DFT results

compound; space group; system; theory; remark; result
clean Ir(111); -; ordered monolayer of the phosphonic acid C8H19O3P (R-PO(OH)2 → RPO3* + H2, R = octyl), 5.24 molecules/nm², 1 per cell; BEEF-vdW on rev-vdW-DF2 geometries; "not checked against measurements; a thicker slab probably binds a little more strongly"; average reaction energy per adsorbate (uncoated surface and gas as reference, negative = favourable) -0.70 eV
the aqueous cleavage of the Si-O bond of Si(OH)2-O in the ring Si(OH)2O(SiH2O)2 (a cluster model of strained SiO2) by HF with HCl; -; 3 further explicit waters, etchant at 1 mol/L, its parts already together, associative path; ωB97M-V/C-PCM//B3LYP-D4; "this method missed its lab check; in ωB97M-V/SMD it lies below a neighboring minimum, so is no barrier from that side; the vibrations don't confirm a saddle"; Gibbs free energy of the second transition state (H transfer) relative to the separated reactants at 25 °C 52.2 kJ mol⁻¹
3C-SiC; -; carbon-on-silicon antisite next to silicon-site boron (C(Si)–B(Si)), 3C polytype, charge 0, Cs symmetry, local vibrational mode: the 2nd highest of 6, mostly of atoms other than the defect's C and B, in a phonon gap; RPBE at r2SCAN's lattice; its lab check passed, but had no case like this; vibrational frequency in the harmonic approximation 706 1/cm
amorphous Ga-Zn oxide (Ga:Zn = 2:1); -; "Zn atom (bonded to 4 O; 3.38 Å from the defect) at an O vacancy holding one H (charge +1; as H on metal; the missing O was bonded to 3 Ga; nearest metals Ga at 1.7 Å, Ga at 2.1 Å, Ga at 3.0 Å, Ga at 3.0 Å and Zn at 3.1 Å)"; HSE06 on r2SCAN geometries; "such values missed their lab check; a learned potential made the glass"; ⁶⁷Zn C_Q 23.1 MHz
(001)-oriented ferroelectric Hf₀.₅Zr₀.₅O₂ film (Pca2_1) sandwiched between short-circuited ZrN(001) electrodes; -; 8 cation planes thick, ordered alloy, rock-salt ZrN strained to fit the film, abrupt single-domain model, polarization counted from cubic fluorite, polarized from bottom to top, with one O moved from the film's outermost layer into the electrode at the top interface, one per 53 Å², neutral cell, planes counted from the interface that the polarization points away from; r2SCAN+rVV10; not checked against measurements; "layer-resolved density of states at EF for cation layer 1 0.034 per eV per cation; layer-resolved density of states at EF for cation layer 2 0.0013 per eV per cation; layer-resolved density of states at EF for cation layer 3 0.00011 per eV per cation; layer-resolved density of states at EF for cation layer 4 2.7e-05 per eV per cation; layer-resolved density of states at EF for cation layer 5 0.00012 per eV per cation; layer-resolved density of states at EF for cation layer 6 0.0016 per eV per cation"
Ir migration along the hcp Ru (101̄1)[12̄10] symmetric tilt GB; -; -; RPBE; the same calculation in r2SCAN missed its lab check; segregation energy from the Ru lattice interior, most stable bulk site as reference (negative = stable segregation) -0.01 eV
AlN(10-10), with one OH on each top Al and one H on each top N; -; loss peak (mostly the O-H stretch of weakly hydrogen-bonded OH bonded to Al) in the infrared difference spectrum (after less before, reacting groups only, field normal to the surface, 20 cm-1 line width) of the step O-H* + HfCl4 → O-HfCl3* + HCl, 0.9 nm² cell; r2SCAN+rVV10; the product may have lower forms; vibrational frequency in the harmonic approximation 3751 1/cm
bare Cu(100); -; ordered monolayer of the thiol C6HF5S (R-SH → RS* + ½ H2, R = pentafluorophenyl); optB88-vdW on rev-vdW-DF2 geometries; "this kind of calculation missed its lab check; without the metal adatoms that real thiolates bind"; surface coverage that minimizes the energy per molecule (out of 2.63, 3.16 and 3.94) 3.94 molecules/nm²
RhAl; No. 221; rhodium-site bismuth (Bi(Rh)); DFT-r2SCAN; "not checked against measurements; may not be converged with the cell's size"; dissolution energy of Bi with elemental bulk Bi and Rh as reference states 6.86 eV
HfO₂:La (tetragonal P42/nmc, 12.5 cat.% La, compensating V_O at 3.12% of O sites, dopants sequentially filling adjacent cation planes ⊥ polar-phase c axis); -; Hf₂₈La₄O₆₂ cell at its equilibrium lattice parameters; DFT-HSE06; "not checked against measurements; the tetragonal cell is distorted, and is tetragonal only on average; the cell is held, and may deform if free"; average ion-clamped dielectric constant ε∞ 4.36
bare CoSi2(111), ending in a Si-Co-Si trilayer; -; ordered monolayer of the thiol C12H26S (R-SH → RS* + ½ H2, R = dodecyl), 5.47 molecules per nm², 2 per cell; rev-vdW-DF2; not checked against measurements; "average reaction energy per adsorbate (uncoated surface and gas as reference, negative = favourable) -1.32 eV; ΔE_rxn per unit area (vs uncoated surface + gas, negative if exothermic) -7.2 eV/nm²; bare-surface work function Φ0 5.31 eV"
B4 ZnO; -; oxygen-site sulfur next to zinc-site sodium (S(O)–Na(Zn)), 0 charge state, S = 1/2, near-C3v symmetry; DFT-HSE06; this charge is never the stable one; "sum of Na atomic spin populations 0.03 electrons; sum of O atomic spin populations 0.29 electrons; sum of S atomic spin populations 0.65 electrons; sum of Zn atomic spin populations 0.03 electrons"
otherwise clean Ge(001)-2×1 with an in-plane strain of −1.5%; -; "reaction SiH3* → SiH2* + H* (decomposition of an adsorbed fragment; the group's H moves to a surface Ge atom that is two bonds from its site, and its Si atom bonds to a surface Ge atom that is two bonds from its site) at the two atoms of one dimer (Ge-SiH3 and Ge-H), 2.48 nm² supercell"; r2SCAN+rVV10; a state with two lone dangling bonds may have a lower, spin-polarized form; ZPE correction to the reaction energy -0.01 eV
ordered Hf₀.₅Zr₀.₅O₂; No. 7; hafnium-site titanium next to hafnium-site lanthanum (Ti(Hf)–La(Hf)), ordered alloy, lowest-energy configuration for each charge state; DD-r2SCAN; "the pair may not be bound; not checked against measurements"; "defect relaxation volume in charge state -2 at EF = E_VBM 14.6 Å³; relaxation volume (charge state -2, electron reservoir at the CBM) 10.3 Å³"
TiSi; No. 62; S bound to the Si vacancy; DFT-r2SCAN; not checked against measurements; "log10 of the vacancy concentration per host atom required to trap 50% of the S at 100 °C -75.7; log10 of the vacancy concentration per host atom required to trap 50% of the S at 400 °C -42.3; log10 of the vacancy concentration per host atom required to trap 50% of the S at 800 °C -26.8"
isolated slab with 6 metal-atom layers built from bulk ferroelectric Pca21 ZrO₂ in the (111) orientation; -; polar axis c, with 1 × (OH⁻ added on the positive face and H⁺ added on the negative face), doped with 1 Ti for Zr per 46 Å² cell, dopants in the outermost cation layer at the polarization's positive face; r2SCAN+rVV10; "not checked against measurements; sensitive to the arrangement of H; the k-mesh can miss a band edge"; "ionisation energy of the positively polarised face 6.67 eV; VBM depth below the vacuum level of the negative polar face 6.13 eV; electron affinity χ of the positively poled surface 3.25 eV; electron affinity of the negative polar surface 2.71 eV; theoretical band gap (counting any surface states) 3.4 eV"
aqueous conversion of [Sc(C6H5O2)(H2O)6]²⁺ (pentagonal bipyramidal, singlet, ligand bound by 1 phenolic O, protonated at phenolic O) to [Sc(C6H5O2)(H2O)5]²⁺ (octahedral, singlet, ligand bound by 1 phenolic O, protonated at phenolic O); -; "balanced by liquid water; ligand, in any protonation state: catecholate"; LC-ωPBE-D3(BJ)/SMD//B3LYP-D4 with no outer waters; not checked against measurements; Gibbs energy change under standard-state conditions at 25 °C -15.2 kJ mol⁻¹
amorphous phase of In-Ga-Zn-O with 4:1:1 cation stoichiometry; -; "O atom (neighbours In at 2.13 Å (which has 5 O), In at 2.16 Å (5 O), In at 2.29 Å (6 O), In at 2.49 Å (6 O); 3.67 Å from the defect) at an O vacancy holding one H (charge +1; as H on metal; the missing O was bonded to 3 In; nearest metals In at 2.1 Å, In at 2.2 Å, In at 2.9 Å, In at 3.7 Å and In at 3.7 Å)"; HSE06 on r2SCAN geometries; "such values missed their lab check; a learned potential made the glass"; "C_Q (e²qQ/h) of ¹⁷O -1.98 MHz; asymmetry ηQ of the quadrupole coupling tensor 0.37"
V_O near the Al₂O₃/InP(001) interface (In-terminated InP); -; 3.3 Å into the amorphous Al2O3 from interface 2, the lower cation-terminated (001) face of InP against Al2O3, at a site bonded to 3 Al; DFT-HSE06; "one site in one model; this method missed its lab check"; isotropic hyperfine coupling constant A_iso of the 27Al nucleus with the most spin density, charge state +1 342.1 MHz
Ge replacing Hf near the interface of an amorphous HfO₂ layer on amorphous SiO₂; -; layer: amorphous HfO₂, distance from interface 2: 0.1 Å, bonded atoms: 7 O; DFT-HSE06; "one site in one model; a metastable level; the glass itself may hold the carrier; not converged with the cell's size; this method missed its lab check; includes rebonding"; "vertical charge transition level above the VBM of amorphous HfO₂ (charge +1 → 0) 2.94 eV; structural relaxation energy after vertical charging, q = +1 to q = 0 2.93 eV; 1D configuration coordinate offset ΔQ, charge states +1/0 11.3 amu^½ Å"
surface-hydroxylated m-HfO₂(1̄11) (2.3 OH_t and 2.3 OH_br per nm²); -; "N atom (in C12H30N4W; bonded to 2 C and W, and to Hf of the surface; N-C 1.47 Å, N-W 2.14 Å, N-surface Hf 2.43 Å) of reacted W(NtBu)2(NMe2)2 (turned into C12H31N4OW (with OH from the slab, on Hf and O)), areal coverage of 0.57 per square nanometer"; HSE06 ΔSCF on r2SCAN+rVV10 geometries; "its lab check passed, but had no case like this; other products may be lower"; EB(N 1s) (adsorbate-free surface E_vac = 0, calibrated to one experimental line) 403.46 eV
the reaction PH3* → PH2* + H* on Si-terminated hexagonal MoSi2(10-11); -; -; harmonic transition-state theory on r2SCAN+rVV10//rev-vdW-DF2; "the same calculation in rev-vdW-DF2 missed its lab check on barriers; the surface itself rearranges"; log10 of the backward rate constant in site⁻¹ s⁻¹ at 300 °C and unit coverages -0.3
a-GaZnO (Ga:Zn = 1:1); -; "O atom (bonded to 1 Ga and 3 Zn; 2.89 Å from the defect) at interstitial H (charge -1; as H on metal; nearest metals Zn at 1.6 Å, Zn at 2.0 Å, Zn at 3.2 Å, Ga at 3.2 Å and Zn at 3.5 Å)"; DFT-r2SCAN; "not checked against measurements; a learned potential made the glass; usually not the lowest form at this charge; without the cell's charged background, about 0.2 eV higher per unit of positive charge; with the core hole its sign may differ"; "initial-state O 1s core-level binding energy shift relative to the O average in the defect-free film 0.35 eV; initial-state ΔBE(O 1s) vs. the same atom without the defect -0.30 eV"
Au; No. 225; aluminum diffusion via vacancies, substitutional on the Au site, paired with V_Au; optB86b-vdW on r2SCAN geometries; the same calculation in r2SCAN missed its lab check on differences between solutes; "Q with thermal equilibrium vacancies 0.91 eV; diffusion activation energy at constant vacancy concentration 0.30 eV"
SnS₂; No. 164; 1T, (0001)[1̄100] shear, other stresses relaxed; rev-vdW-DF2; the indices depend on the axes' setting, which may be turned 180° about c from the usual one; "shear stress (true) at 1.4% applied shear strain 0.15 GPa; shear stress (true) at 3.5% applied shear strain 0.40 GPa; shear stress (true) at 7% applied shear strain 0.77 GPa; shear stress (true) at 8.8% applied shear strain 0.89 GPa; shear stress (true) at 10.5% applied shear strain 0.98 GPa; shear stress (true) at 12.2% applied shear strain 1.00 GPa"
AlH(CH₃)₂(ads) → AlH(CH₃)(ads) + CH₃(ads) on the Al-terminated (110) surface of Al₃Ti at a CH₃CH(CH₃)O precoverage of 3.6 nm⁻²; -; supercell area of 1.4 nm²; harmonic transition-state theory on r2SCAN+rVV10//rev-vdW-DF2; "the same calculation in rev-vdW-DF2 missed its lab check on clean surfaces' barriers; the layer rearranges into a higher form than its reference, and a lower one may exist; only an estimate, as no saddle converged; may be too fast, as any rise to the separated fragments isn't counted"; log10 of the backward rate constant in site⁻¹ s⁻¹ at 300 °C and unit coverages 6.3
amorphous SiO₂ surface with an OH density of 4.1 nm⁻²; -; "reaction O-H* + O-VO(OiPr)2* → (O)2VO(OiPr)* + iPrOH (later ligand exchange; following O-H* + VO(OiPr)3 → O-VO(OiPr)2* + iPrOH; the grafted V is bonded to one O of the surface), 1.45 nm² supercell"; transition-state theory on rev-vdW-DF2//r2SCAN+rVV10; "r2SCAN+rVV10 missed its lab check on barriers; one patch of a glass that a learned potential made; the products lie above the transition state"; "log10 of the rate constant in s⁻¹ at 100 °C 4.5; log10 of the rate constant in s⁻¹ at 200 °C 6.1; log10 of the rate constant in s⁻¹ at 300 °C 7.1; log10 of the rate constant in s⁻¹ at 400 °C 7.8"
reaction AlH3(N(CH3)3)* → AlH3* + N(CH3)3* on Rh(111) precovered with 1.3 hfac per nm²; -; 1.57 nm² cell, hfac: hexafluoroacetylacetonate; harmonic transition-state theory on optB88-vdW//rev-vdW-DF2; "the same calculation in rev-vdW-DF2 missed its lab check on clean surfaces' barriers; only an estimate, as no saddle converged; may be too fast, as any rise to the separated fragments isn't counted"; log10 of the reactive sticking probability at 300 °C, assuming no blocking by the layer 0.0
SiH2(NHtBu)2 adsorbed on bare In0.5Ga0.5As(110); -; not dissociated, surface concentration 0.51E14 cm-2; r2SCAN+rVV10; the alloy is an ordered stand-in; "shortest bond length between an N atom of the adsorbate and an In atom of the surface 2.51 Å; largest change in d(Si–N) from the free to the adsorbed molecule 0.079 Å; largest change in d(C–N) from the free to the adsorbed molecule 0.058 Å; largest change in d(Si–H) from the free to the adsorbed molecule 0.018 Å"
F_O in low-density a-InGaZnO₄ (5.24 g/cm³); -; parent site O, CN = 3: Ga (1.87 Å), In (2.11 Å), In (2.15 Å); HISS; "a learned potential made the glass; not checked against measurements; one site in one model; it settled at another place or with other bonds"; Fermi level, counted upwards from the conduction band minimum, at which the ion takes two electrons and parts into a neutral O vacancy and a distant ion (charge +1) -0.13 eV
monoclinic ZrO₂; -; zirconium-site tantalum next to oxygen-site chlorine (Ta(Zr)–Cl(O)), charge -1, spin 1/2, on the O site with 3 Zr at a mean 2.09 Å, about C1 symmetry, nucleus: O with 3 Zr at 2.12 to 2.18 Å and 1 Ta at 2.19 Å, 2.19 Å from the atom with the most spin; r2SCAN on HSE06 geometries; this charge is never the stable one; "¹⁷O quadrupole coupling constant -0.81 MHz; spin-up minus spin-down electron count in the atom's Voronoi cell 0.054 electrons"
solid Mn(C6H5O)(CO)3 (C6H5O has SMILES [O-]C=C1C=CC=C1); -; crystal of discrete molecules packed in P21/c, 4 f.u. in the primitive cell; rev-vdW-DF2; this method missed its lab check on differences between like compounds; ΔE_ZPE (gas minus crystal) -4.4 kJ mol⁻¹